Computed values

BaO3Pb in Imma, no. 74; r2SCAN shifted to the HSE06 gap; refractive index na at 589 nm 2.31; index of refraction for b-polarized light (589 nm) 2.35; index of refraction along c at a wavelength of 589 nm 2.38
cubic BaZrO3 in Pm-3m; r2SCAN; valence-band separation Ev1 − Ev2 0.00 eV
AlBa2Co2F11 in P32, no. 145; HSE06; largest unsigned sphere-projected magnetic moment among cobalt sites 2.61 μ_B
Al3Ga5La2 in Ibam, no. 72; r2SCAN; spectral width of the indefinite-permittivity range 0.00 eV; average imaginary part of the interband relative permittivity (800–2500 nm) 54
Ag3Mg2Pd4 in C2/m, no. 12; r2SCAN; Pd 4d PDOS per atom integrated over occupied states 9.6; barycentre of the filled part of the Pd 4d band referenced to the Fermi energy -2.52 eV; Ag 4d PDOS per atom integrated over occupied states 9.9; barycentre of the filled part of the Ag 4d band referenced to the Fermi energy -4.87 eV
Ba2LaWO6 in P21/c; r2SCAN+U; elastic stiffness constant C44 35.3 GPa; elastic stiffness constant C55 39.7 GPa; elastic stiffness constant C66 61.7 GPa; elastic stiffness constant C15 -9.9 GPa; elastic stiffness constant C25 3.5 GPa; elastic stiffness constant C35 3.6 GPa
SrAu3Al4 in P4/mmm; r2SCAN; spectral width of the indefinite-permittivity range 0.00 eV; average imaginary part of the interband relative permittivity (800–2500 nm) 31
Ge6V6Y in Immm, no. 71; r2SCAN; lightness (L*) 73; CIELAB red-green coordinate a* 1; CIELAB b* (+ yellow, − blue) 2; chroma C* 2
GeKLuS4 in P21, no. 4; r2SCAN+rVV10; effective hole mass parallel to b 0.38 m0; mh* (7° from a) 4.5 m0; hole effective mass at 7° from the c* axis 13 m0
NiCr3(SO4)6 in R3; r2SCAN+U; Ni 3d PDOS per atom integrated over occupied states 8.2; Ni 3d-band center vs. VBM (occupied states) -2.24 eV; Cr 3d PDOS per atom integrated over occupied states 4.0; Cr 3d-band center vs. VBM (occupied states) -2.67 eV; S 3p PDOS per atom integrated over occupied states 1.2; S 3p-band center vs. VBM (occupied states) -6.73 eV
In4Ir2Y5 in Pbam, no. 55; r2SCAN; ΔEf -0.78 eV atom⁻¹
C26H46O4 in P-1; r2SCAN+rVV10; average Bader volume per C atom 8.4 Å^3; average Bader volume per H atom 6.7 Å^3; average Bader volume per O atom 13.8 Å^3
Ac2MoO8Sb in P-1, no. 2; r2SCAN+U; energy separation to the next valence band of the same spin 0.43 eV
Au2Zn in I4/mmm, no. 139; HSE06; computed E_gap 0.00 eV
CuY2 in C2/m, no. 12; r2SCAN; electric field gradient Vzz at Cu -4.68 ×10²¹ V/m²; EFG asymmetry parameter η at the Cu site 0.41; unsigned quadrupole coupling constant (QCC) of Cu 24.9 MHz; maximum copper nuclear quadrupole resonance (NQR) frequency 12.8 MHz
La4IrAu in P21/m; r2SCAN; ρλ product along the least favorable axis 23.5 ×10⁻¹⁶ Ω m²